Simulation summary

| Compound | Symmetry | System | Functional | Result |
|---|---|---|---|---|
| half-Heusler HoPtSb | - | - | DFT (PBEsol) | lowest zone-center optical phonon frequency (negative if imaginary) 122.1 cm-1 |
| Rb2Cu2Cl3Br3 | #8 | under uniaxial strain of +2% in the [100] direction | DFT-LDA | computed bandgap 0.0 eV |